Q: What does DD-r2SCANH with spin-orbit coupling give for Na₃TaSeS₃ (R3c, rhombohedral)?
A: The theoretical band gap is 3.7 eV.

Q: What does HSE give for SrLa₂Al₂O₇ (I4mm, tetragonal)?
A: The theoretical band gap is 4.4 eV.

Q: What does HSE give for MgIn₂I₄ (P4₂/mbc, tetragonal)?
A: The theoretical band gap is 2.7 eV.

Q: What does HSE give for BeSiB2S6 (C2)?
A: The theoretical band gap is 3.0 eV.

Q: What does HSE give for Ca₃Al₂Ge₃O₁₂ garnet?
A: The theoretical band gap is 5.7 eV.
When it is measured, the optical gap is 6.0 eV (garnet, approximate, absorption edge near 210 nm, diffuse reflectance).

Q: What does optB88-vdW give for Sr₂Sn (Pnma, orthorhombic)?
A: The theoretical band gap is 0.2 eV.

Task: estimate the HSE result for ThPo7O16 (Fm-3m).
Answer: theoretical band gap 2.4 eV

Q: What does DD-RSH-CAM with spin-orbit coupling give for MgAl₂SnP₄ (I4̄, tetragonal)?
A: The theoretical band gap is 2.3 eV.

Task: estimate the HSE result for Mg₂SnGeP₄ (I4̄, tetragonal).
Answer: theoretical band gap 2.3 eV

Q: What does r²SCAN give for Sm₂GeO₅ (P2₁/c, monoclinic) (remark: 4f levels left out)?
A: The theoretical band gap is 4.6 eV.

Task: estimate the HSE result for AuSbS₂ (P2₁/c, monoclinic).
Answer: theoretical band gap 2.2 eV

Q: What does r2SCANh give for BaTa2O6 (P-31m)?
A: The theoretical band gap is 5.8 eV.
When BaTa2O6 (orthorhombic) is measured, the band gap is 4.1 eV.